First-principles data

* Cu3Mn2O8 (space group P-1, #2): r²SCAN+U hole effective mass m_h* at 16° from [100] 2.6 m_0, hole effective mass along a direction 9° from [01−1] 6.3 m_0, hole effective mass along a direction 15° from [1−1−1] 9.6 m_0
* Rb2BiScTe4 (space group P2/m, #10): r²SCAN+rVV10 unsigned quadrupole coupling constant (QCC) of Sc 2.65 MHz, highest NQR transition frequency for Sc 0.515 MHz